First-principles data

r2SCAN predicts that MgBeSe2 (space group I-42d) has an optical dielectric constant calculated with r2SCAN of 4.94.
r2SCAN predicts that the (130) face of orthorhombic MnNi2Pt3 (space group Cmmm) has a workfunction of 4.56 eV.
HSE06 predicts that CsGaS2-mC16 has a theoretical direct band gap of 4.44 eV and a theoretical band gap including spin-orbit coupling of 4.42 eV.
r2SCAN gives Mg2Cu3Ga (space group R-3m) a bulk modulus B of 100 GPa.